Calculations on the Zn0.5Mg0.5S/GaAs0.125P0.875 heterojunction on GaAs0.125P0.875(110) with HSE06 with spin–orbit coupling (remark: this method failed a lab check: barrier for electrons) yield a conduction band step from Zn0.5Mg0.5S to GaAs0.125P0.875 of -0.155 eV.

Calculations on the GaAs/GaAs0.75P0.1875Sb0.0625 heterojunction on GaAs(001) with HSE06 with spin–orbit coupling yield a conduction band step from GaAs to GaAs0.75P0.1875Sb0.0625 of 0.050 eV, a valence band step from GaAs0.75P0.1875Sb0.0625 to GaAs of -0.023 eV, a calculated band gap E_g of GaAs of 1.304 eV and a calculated band gap E_g of GaAs0.75P0.1875Sb0.0625 of 1.331 eV.

With HSE06 with spin–orbit coupling, we obtain for In0.9375Al0.0625P/In0.625Al0.375As on InP(001) a conduction band step from In0.9375Al0.0625P to In0.625Al0.375As of -0.036 eV, a valence band step from In0.625Al0.375As to In0.9375Al0.0625P of -0.298 eV, a calculated band gap E_g of In0.9375Al0.0625P of 1.483 eV and a calculated band gap E_g of In0.625Al0.375As of 1.149 eV.

Calculations on β-Al0.25In0.25Ga1.5O3/β-Al0.75Ga1.25O3 on β-Ga2O3(001) with a dielectric-dependent hybrid with spin–orbit coupling yield a conduction band step from β-Al0.25In0.25Ga1.5O3 to β-Al0.75Ga1.25O3 of 0.641 eV, a calculated band gap E_g of β-Al0.25In0.25Ga1.5O3 of 5.036 eV and a calculated band gap E_g of β-Al0.75Ga1.25O3 of 5.714 eV.

Calculations on the β-AlGaO3/β-Al0.75Ga1.25O3 heterojunction on β-Al0.75Ga1.25O3(−201) with a dielectric-dependent hybrid with spin–orbit coupling yield a conduction band step from β-AlGaO3 to β-Al0.75Ga1.25O3 of -0.262 eV, a calculated band gap E_g of β-AlGaO3 of 6.275 eV and a calculated band gap E_g of β-Al0.75Ga1.25O3 of 5.946 eV.

With a dielectric-dependent hybrid with spin–orbit coupling, we obtain for the SrTiO3/K0.5Na0.5NbO3 heterojunction on LSAT(001) (remark: this method failed a lab check: barrier for electrons) a conduction band step from SrTiO3 to K0.5Na0.5NbO3 of -0.571 eV.

With HSE06 with spin–orbit coupling, we obtain for Zn0.4375Cd0.5625S0.75Te0.25/In0.4375Ga0.5625As0.8125Sb0.1875 on InP(110) (remark: this method failed a lab check: barrier for electrons) a conduction band step from Zn0.4375Cd0.5625S0.75Te0.25 to In0.4375Ga0.5625As0.8125Sb0.1875 of -0.143 eV.

Calculations on the In0.4375Al0.4375Ga0.125Sb/GaSb heterojunction on GaSb(001) with HSE06 with spin–orbit coupling yield a conduction band step from In0.4375Al0.4375Ga0.125Sb to GaSb of -0.340 eV, a valence band step from GaSb to In0.4375Al0.4375Ga0.125Sb of -0.062 eV, a calculated band gap E_g of In0.4375Al0.4375Ga0.125Sb of 0.991 eV and a calculated band gap E_g of GaSb of 0.589 eV.

Calculations on the Ca0.5Pb0.5Sn0.75Ge0.25O3/LaAlO3 heterojunction on NdGaO3(001) with a dielectric-dependent hybrid with spin–orbit coupling (remark: this method failed a lab check: barrier for electrons) yield a conduction band step from Ca0.5Pb0.5Sn0.75Ge0.25O3 to LaAlO3 of 1.379 eV.

Calculations on the Al0.4375Ga0.5625Sb/In0.875Al0.125As0.875Sb0.125 heterojunction on InAs(001) with HSE06 with spin–orbit coupling yield a conduction band step from Al0.4375Ga0.5625Sb to In0.875Al0.125As0.875Sb0.125 of -1.111 eV, a valence band step from In0.875Al0.125As0.875Sb0.125 to Al0.4375Ga0.5625Sb of 0.376 eV, a calculated band gap E_g of Al0.4375Ga0.5625Sb of 1.113 eV and a calculated band gap E_g of In0.875Al0.125As0.875Sb0.125 of 0.378 eV.

Calculations on the In0.4375Al0.5Ga0.0625Sb/In0.125Ga0.875As0.25Sb0.75 heterojunction on Al0.6875Ga0.3125Sb(001) with HSE06 with spin–orbit coupling yield a conduction band step from In0.4375Al0.5Ga0.0625Sb to In0.125Ga0.875As0.25Sb0.75 of -0.777 eV, a valence band step from In0.125Ga0.875As0.25Sb0.75 to In0.4375Al0.5Ga0.0625Sb of -0.078 eV, a calculated band gap E_g of In0.4375Al0.5Ga0.0625Sb of 1.082 eV and a calculated band gap E_g of In0.125Ga0.875As0.25Sb0.75 of 0.227 eV.

With HSE06 with spin–orbit coupling, we obtain for the Si0.875Sn0.125/Ge0.96875Sn0.03125 heterojunction on Si0.25Ge0.75(001) a conduction band step from Si0.875Sn0.125 to Ge0.96875Sn0.03125 of 0.401 eV, a valence band step from Ge0.96875Sn0.03125 to Si0.875Sn0.125 of -0.578 eV, a calculated band gap E_g of Si0.875Sn0.125 of 0.768 eV and a calculated band gap E_g of Ge0.96875Sn0.03125 of 0.591 eV.

Calculations on In0.3125Al0.6875As/In0.5625Al0.4375P on InP(110) with HSE06 with spin–orbit coupling yield a conduction band step from In0.3125Al0.6875As to In0.5625Al0.4375P of -0.073 eV, a valence band step from In0.5625Al0.4375P to In0.3125Al0.6875As of 0.249 eV, a calculated band gap E_g of In0.3125Al0.6875As of 1.633 eV and a calculated band gap E_g of In0.5625Al0.4375P of 1.809 eV.

With a dielectric-dependent hybrid with spin–orbit coupling, we obtain for the SrTiO3/AgNb0.75Sb0.25O3 heterojunction on AgNb0.75Sb0.25O3(001) (remark: this method failed a lab check: barrier for electrons) a conduction band step from SrTiO3 to AgNb0.75Sb0.25O3 of -0.560 eV.

Calculations on the InP/In0.6875Al0.3125As0.6875P0.3125 heterojunction on InP(001) with HSE06 with spin–orbit coupling yield a conduction band step from InP to In0.6875Al0.3125As0.6875P0.3125 of 0.103 eV, a valence band step from In0.6875Al0.3125As0.6875P0.3125 to InP of -0.179 eV, a calculated band gap E_g of InP of 1.384 eV and a calculated band gap E_g of In0.6875Al0.3125As0.6875P0.3125 of 1.308 eV.

With HSE06 with spin–orbit coupling, we obtain for the Si0.96875Ge0.03125/Si0.78125Ge0.21875 heterojunction on Si(001) a conduction band step from Si0.96875Ge0.03125 to Si0.78125Ge0.21875 of 0.056 eV, a valence band step from Si0.78125Ge0.21875 to Si0.96875Ge0.03125 of -0.198 eV, a calculated band gap E_g of Si0.96875Ge0.03125 of 1.097 eV and a calculated band gap E_g of Si0.78125Ge0.21875 of 0.956 eV.